Simulation summary

the gas-phase reaction MoO2Br2 + Si(NH2)4 → MoO2(NH2)Br + SiBr(NH2)3, second reactant: a molecular model of an amino group; surface modeled: silicon nitride by ωB97X-D3(BJ) => length of the reacting Mo–Br bond in the first reactant 2.38 Å, MBO(Mo–Br) for the reacting bond in the first reactant 1.03, Hirshfeld charge of Mo in the first reactant 0.83 e, reacting Si-N bond distance in reactant 2 1.72 Å, second-reactant Mayer bond order for the Si–N bond that undergoes reaction 1.18, Hirshfeld partial charge on the Si atom of the second reactant 0.46 e